First-principles data

Calculations on rhombohedral sodium vanadium bismuth oxide (Na2VBiO6) (R3) with mBJ (remark: doubtful) yield an electron effective mass of 0.93 m_e.
With PBE, we obtain for the (001) face of orthorhombic hafnium zirconium nitride (HfZr2N3) (Immm) (film 14.6 angstroms in thickness) a mean distance to the nearest neighbour of 2.226 Å, a distance between the film's outermost nuclei of 12.74 Å and a shortest distance between two atoms of 2.156 Å.
With PBE+D2, we obtain for the (11-20) face of trigonal Al2AsSb (P3m1) (film 10.4 angstroms in thickness) an electron affinity of 3.95 eV.
Calculations on trigonal CdZn3S2Se2 (P3m1) with PBE yield a bulk modulus of 57 GPa.
With PET-MAD-S 1.6 (machine-learned potential), we obtain for orthorhombic Cs2Pb2Cl3Br3 (Amm2) a formation energy of -1.71 eV/atom.
With PBEsol, we obtain for the neutral point defect V_Cr in tetragonal copper chromium sulfide (CuCr2S4) (I41/amd) (28-atom cell, μi = μi(pure element)) (remark: doubtful: it includes the strain energy of another functional's geometry) a formation energy of 3.63 eV.
Calculations on the (010) face of monoclinic CuGaSSe (Cc) (film 3.9 angstroms in thickness) with LDA yield a computed band gap of 1.91 eV. Experimentally, bulk CuGaSSe (I-42d) has an optical gap of 1.92 eV (temperature not clearly stated, probably 77 K, absorption).
Calculations on monoclinic calcium magnesium carbide (CaMgC4) (Cm) with LAK (remark: doubtful: it includes the strain energy of another functional's geometry) yield a formation energy of 0.04 eV/atom.
Calculations on the (100) surface of rutile GeO2 (P42/mnm) (11.1 Å film) with PBEsol yield a surface energy of 1.07 J/m2.
Calculations on the (100) face of monoclinic scandium indium oxide (ScInO3) (C2/m) (film 11.5 angstroms in thickness) with PBE yield a mean distance to the nearest neighbour of 2.092 Å, a distance between the film's outermost nuclei of 10.10 Å and a shortest distance between two atoms of 2.018 Å.
Calculations on the (100) face of orthorhombic indium aluminum phosphide (In2Al3P5) (Imm2) (film 8.0 angstroms in thickness) with r2SCAN yield an ionization potential of 5.84 eV.
With r²SCAN+D3(BJ)-ATM, we obtain for a free-standing 2D crystal of monoclinic Al2InGaTeSe3 (Cm) (N = 4 layers) (remark: doubtful) an ionization potential of 5.88 eV.
Calculations on hexagonal ReB2 with PET-OMat-S (machine-learned potential) yield a formation energy of -0.42 eV/atom.
Calculations on the (010) face of orthorhombic indium gallium nitride (InGaN2) (Pmc21) (film 5.9 angstroms in thickness) with PBE yield an ionization potential of 5.14 eV.
Calculations on the neutral point defect H_i in willemite-II Si3N4 (I-43d) (Si-rich limit, 28-atom supercell) with RPBE (remark: doubtful: it includes the strain energy of another functional's geometry) yield a formation energy of 3.55 eV.
Calculations on trigonal SrCd2PSb (P3m1) with MACE-MPA-0 (machine-learned potential) yield a lowest optical phonon at the zone centre (negative if imaginary) of 60.19 cm⁻¹.